Computed values

## O-precovered Mo(110) (θ = 0.5 ML, threefold hollows, 2×1 structure), reaction [C6H5N]H* + Ru(EtCp)2 → [C6H5N]Ru(EtCp)* + EtCpH (Ru(EtCp)2 = bis(ethylcyclopentadienyl)ruthenium) at a full inhibitor layer of aniline (bound by aniline → C6H6N* + ½ H2; 3.9 per nm²), less one molecule per cell,, surface cell area 1.82 nm²
rev-vdW-DF2//r2SCAN+rVV10 results
remark: not checked against measurements; from a constrained structure, not a true saddle
apparent barrier (transition state vs. separated reactants): 4.10 eV
transition-state energy relative to the adsorbed state: 4.72 eV

## hydroxylated monoclinic HfO2(-111), with 2.3 terminal OH and 2.3 bridging OH per nm², reaction O-H* + MoOCl4 → O-MoOCl3* + HCl, 1.31 nm² cell
rev-vdW-DF2//r2SCAN+rVV10 results
remark: not checked against measurements
reaction energy to the fully separated products, referenced to the separated reactants: -0.77 eV

## fluorine-functionalized amorphous SiO2 at a coverage of 4.1 F/nm², reaction F* + Hf(MeCp)2Me(OMe) → Me* + Hf(MeCp)2F(OMe) (Hf(MeCp)2Me(OMe) = methoxo(methyl)bis(methylcyclopentadienyl)hafnium), surface cell area 1.45 nm²
rev-vdW-DF2//r2SCAN+rVV10 results
remark: r2SCAN+rVV10 missed its lab check on barriers; a lower path may exist; one patch of a glass that a learned potential made; the slab has a lower form
apparent barrier (transition state vs. separated reactants): 0.41 eV

## Cu (111), bare, reaction Si(NCO)4 → Si(NCO)3* + NCO* at a full inhibitor layer of aniline (bound by aniline → C6H6N* + ½ H2; 5.4 per nm²), less one molecule per cell,, 1.48 nm² periodic slab, gas held at 10 Pa
transition-state theory on rev-vdW-DF2//r2SCAN+rVV10 results
remark: not checked against measurements; a higher saddle may lie on the way; a surface atom is drawn up, over an unknown barrier; an unconfirmed saddle; with estimated vibrations
log k (base 10, k in s⁻¹) for the surface reaction from the adsorbed state at 250 °C: -14.6

## Ru (0001), bare, bis(cyclopentadienyl)dimethylhafnium adsorbed on a full inhibitor layer of butanal (bound by butanal → C4H7O* + ½ H2; 3.8 per nm²), less one molecule per cell,, 1.57 nm² periodic slab, gas held at 10 Pa
transition-state theory on r2SCAN+rVV10 results
remark: not checked against measurements; the inhibitors move aside, over an unknown barrier; with estimated vibrations
log10 θ_mol,eq (fractional, non-reactive) at 250 °C: -5.0

## bare W(110), reaction MoO2Br2 → MoO2Br2* (between the inhibitors) at a full inhibitor layer of butanethiol (bound by BuSH → C4H9S* + ½ H2; 6.1 per nm²), less one molecule per cell,, 1.48 nm² cell
r2SCAN+rVV10 results
remark: not checked against measurements; other bonds change too; the inhibitors move aside, over an unknown barrier; the reference layer relaxed to a lower form
reaction energy with the products still adsorbed, referenced to the separated reactants: -4.06 eV

## bare (110) face of NiAl, MoCl5 adsorbed on a full inhibitor layer of butanethiol (bound by BuSH → C4H9S* + ½ H2; 6.5 per nm²), less one molecule per cell,, 0.92 nm² periodic slab, gas held at 10 Pa
transition-state theory on rev-vdW-DF2//r2SCAN+rVV10 results
remark: not checked against measurements; each molecule is taken to wait as the bound ion; the adsorbed precursor is ionized, so this holds only at about one per cell; the reference layer relaxed to a lower form; with estimated vibrations
log10 θ_mol,eq (fractional, non-reactive) at 400 °C: -3.9

## bare (100) face of TiN, reaction [C7H6O]* + Ru(tmm)(CO)3 → [C7H6O]Ru(tmm)(CO)2* + CO (Ru(tmm)(CO)3 = tricarbonyl(trimethylenemethane)ruthenium) at a full inhibitor layer of benzaldehyde (bound by benzaldehyde → benzaldehyde*; 2.2 per nm²), 1.78 nm² periodic slab, gas held at 10 Pa
transition-state theory on r2SCAN+rVV10 results
remark: not checked against measurements; a higher saddle may lie on the way; an unconfirmed saddle; other bonds change too; with estimated vibrations
activation energy of the reaction from the adsorbed state, from the local Arrhenius slope at 250 °C: 1.73 eV
log10(A / s⁻¹) for the reaction from the adsorbed state at 250 °C: 13.1
log k (base 10, k in s⁻¹) for the surface reaction from the adsorbed state at 250 °C: -3.6
log10 of the reactive sticking probability at 250 °C: -18.1

## amorphous MoO3 with 4.1 OH per nm² (a model of molybdenum's native oxide), carrying the product of Mo(MeCp)(CO)2(NO) → Mo(MeCp)(CO)(NO)* + CO, reaction Mo(MeCp)(CO)(NO)* + H2 → MoH(MeCp)(CO)(NO)* + H* (with that H on an atom that held the fragment, with further changes of bonds), surface cell area 1.46 nm²
HSE06-D3(BJ)//r2SCAN+rVV10 results
remark: not checked against measurements; its electronic state is in doubt; one patch of a glass that a learned potential made; other bonds change too; the precursor's own reaction is doubtful
reaction energy with the products still adsorbed, referenced to the separated reactants: -0.87 eV

## β-Si3N4(0001) with 6.0 Cl and 6.0 NH per nm², reaction Ru(dmbd)(CO)3 → Ru(dmbd)(CO)2* + CO (Ru(dmbd)(CO)3 = tricarbonyl(2,3-dimethylbutadiene)ruthenium), 1.50 nm² cell
optB88-vdW//r2SCAN+rVV10 results
remark: r2SCAN+rVV10 missed its lab check on barriers
transition-state energy relative to the adsorbed state: 1.56 eV
apparent barrier (transition state vs. separated reactants): 0.95 eV

## clean WC(0001) (W-terminated), RuO4 adsorbed, surface cell area 0.88 nm²
r2SCAN+rVV10 results
remark: a bond of the adsorbed molecule is much longer than in the gas; a lower, reacted state exists
minimum O(molecule)–W(surface) distance: 2.14 Å
maximum relative elongation of the molecule's Ru–O bonds on adsorption: 23 %
net charge of the adsorbed molecule by Bader charge analysis: -2.69 e

## Co (0001), bare, reaction [C2H5O]* + MoCl5 → Cl* + [C2H5O]MoCl4* at a full inhibitor layer of ethanol (bound by EtOH → C2H5O* + ½ H2; 5.4 per nm²), surface cell area 1.47 nm²
r2SCAN+rVV10 results
d(Mo–O) of the reacting pair at the TS: 2.93 Å
d(Mo–Cl) of the reacting pair at the TS: 4.09 Å
d(Cl–Co) of the reacting pair at the TS: 2.30 Å

## wz-CoO(0001) with 5.7 bridging OH nm⁻², as a model of the native oxide on cobalt, reaction O-H* + MoO2Cl2 → O-MoO2Cl* + HCl at a full inhibitor layer of 3-hexyne (bound by hexyne + H* → C6H11*; 2.8 per nm²), surface cell area 1.40 nm²
r2SCAN+rVV10 results
remark: an unconfirmed saddle
d(H–Cl) of the reacting pair at the TS: 2.73 Å
d(Mo–O) of the reacting pair at the TS: 2.58 Å
d(O–H) of the reacting pair at the TS: 0.97 Å
d(Mo–Cl) of the reacting pair at the TS: 2.39 Å

## 4H-SiC(0001), with one H on each top Si atom, reaction Si-H* + Hf(MeCp)2Me(OMe) → Si-Me* + HfH(MeCp)2(OMe) (Hf(MeCp)2Me(OMe) = methoxo(methyl)bis(methylcyclopentadienyl)hafnium), 0.98 nm² cell, gas at 10 Pa
transition-state theory on optB88-vdW//r2SCAN+rVV10 results
remark: r2SCAN+rVV10 missed its lab check on sticking probabilities; a lower path may exist; on the hexagonally stacked one of this polytype's two terraces; with estimated vibrations
log k (base 10, k in s⁻¹) for the surface reaction from the adsorbed state at 250 °C: -14.9

## Si(100)-(2×1), with one NH2 and one H on each dimer, and every NH2 on the same side of the row, reaction [C4H9S]* + MoO2Cl2 → Cl* + [C4H9S]MoO2Cl at a full inhibitor layer of butanethiol (bound by BuSH + NH2* → C4H9S* + NH3; 3.4 per nm²), less one molecule per cell,, 1.18 nm² cell, gas at 10 Pa
transition-state theory on rev-vdW-DF2//r2SCAN+rVV10 results
remark: not checked against measurements; with estimated vibrations
log10(net TOF / s⁻¹) at 250 °C, without competing reactions: -3.6
log10(net TOF / s⁻¹) at 400 °C, without competing reactions: -3.2
log10(net TOF / s⁻¹) at 550 °C, without competing reactions: -2.9

## Si(100)-(2×1), with one H on each dimer atom versus amorphous SiO2 with 4.1 OH per nm², initial uptake of SnCl4 with no inhibitor, precursor at 10 Pa
transition-state theory on rev-vdW-DF2//r2SCAN+rVV10 (no better than guessing on published processes) results
remark: this method missed its lab check on sticking probabilities; first steps on ideal surfaces, not a film's selectivity; one patch of a glass that a learned potential made; the slab has a lower form; this approach missed its lab check on selectivity; uptake on H-terminated Si is rough; uptake on SiO2 may be too low
common logarithm of the H-terminated Si to SiO2 uptake-rate ratio at T = 400 °C: -3.7
common logarithm of the H-terminated Si to SiO2 uptake-rate ratio at T = 550 °C: -2.8

## amorphous Al2O3 surface with an OH density of 7.2 nm⁻², MoCl5 adsorbed on a full inhibitor layer of 1,2-ethanedithiol (bound by ethanedithiol + OH* → C2H5S2* + H2O; 2.7 per nm²), surface cell area 1.11 nm²
r2SCAN+rVV10 results
remark: not checked against measurements; one patch of a glass that a learned potential made; the reference layer relaxed to a lower form; the slab has a lower form
molecular adsorption energy (negative if bound): -1.34 eV

## Si0.5Ge0.5(100) with Si-OH and Ge-H on every dimer, zigzagging between the two sides of the row, tricarbonyl(trimethylenemethane)ruthenium adsorbed, 1.22 nm² periodic slab, gas held at 10 Pa
transition-state theory on ωB97M-V//r2SCAN+rVV10 results
remark: not checked against measurements; one random arrangement of the alloy
log10 θ_mol,eq (fractional, non-reactive) at 250 °C: -8.6

## bare cubic-phase TaN(100) with a distortion, reaction HfCl4 → HfCl3* + Cl* at a full inhibitor layer of pyridine (bound by pyridine → C5H4N* + ½ H2; 5.2 per nm²), 1.54 nm² periodic slab, gas held at 10 Pa
transition-state theory on rev-vdW-DF2//r2SCAN+rVV10 results
remark: not checked against measurements; from a constrained structure, not a true saddle; its electronic state is in doubt; the ideal slab's distortion is peculiar to this cell; the reference layer relaxed to a lower form; the top may be a constrained point on the way into the layer; with estimated vibrations
activation energy of the reaction from the adsorbed state, from the local Arrhenius slope at 250 °C: 2.60 eV
log k (base 10, k in s⁻¹) for the surface reaction from the adsorbed state at 250 °C: -13.4
log10 of the one-way (forward) rate per site in s⁻¹ at 250 °C, with no reverse reaction: -23.6

## amorphous Ta2O5 with 4.7 OH/nm² after CpRu(CO)2Et reacts as O-H* + RuCpEt(CO)2 → O-Ru(C5H5)(CO)2* + C2H6, reaction Ru(C5H5)(CO)2* + H2 → RuH(CO)2* + CpH, surface cell area 1.27 nm²
rev-vdW-DF2//r2SCAN+rVV10 results
remark: not checked against measurements; one patch of a glass that a learned potential made; the slab has a lower form
reaction energy to the fully separated products, referenced to the separated reactants: 1.00 eV

## bare Ru(0001) versus aminated monoclinic HfO2(001), with 3.8 bridging NH2 and 3.8 bridging OH per nm², initial uptake of bis(ethylcyclopentadienyl)ruthenium with no inhibitor, 10 Pa precursor partial pressure
transition-state theory on rev-vdW-DF2//r2SCAN+rVV10 (no better than guessing on published processes) results
remark: this method missed its lab check on sticking probabilities; first steps on ideal surfaces, not a film's selectivity; the slab has a lower form; this approach missed its lab check on selectivity; uptake on Ru(0001) may be too high; uptake on nitrided HfO2 may be too high
log10 of the uptake rate on Ru(0001) over that on nitrided HfO2 (150 °C): 22.8
log10 of the uptake rate on Ru(0001) over that on nitrided HfO2 (250 °C): 19.3
log10 of the uptake rate on Ru(0001) over that on nitrided HfO2 (350 °C): 17.0